Computed values

(V_O + S) near the interface of β-Ga2O3(-201) with overlying amorphous Al2O3, 1.1 angstroms inside the Al2O3 (amorphous) from interface 1; HSE06 (remark: one site in one model; the passivant doesn't stay bonded at the defect); net magnetic moment (spin only) in charge state +5: 1 Bohr magnetons; minimum bond length at the S atom (S–O bond), charge state +5: 1.489 Å; IAO charge of the S atom, charge state +5: 1.32 e; Hirshfeld spin population of the most spin-polarized atom, S, charge state +5: 0.51 Bohr magnetons